DFT results

According to DFT-r2SCAN, CaNb<sub>2</sub>O<sub>6</sub> in P-31m has an a-axis lattice constant of 5.280 Å, a lattice parameter c of 4.959 Å, a D<sub>calc</sub> of 4.465 g/cc, an average nearest-neighbor distance of 2.034 Å and an average distance between Ca and its 6 nearest neighbours of 2.405 Å. In experiments on CaNb2O6 (Pbcn), the density is 4.72 g/cm³.
At the WC level, neutral Pd<sub>Y</sub> in Y<sub>3</sub>PtPd<sub>2</sub>Sn<sub>3</sub> in P31m (27 atoms per supercell) shows an electronic density of states near the Fermi level (within about 0.4 eV) of 0.505 states/eV per atom.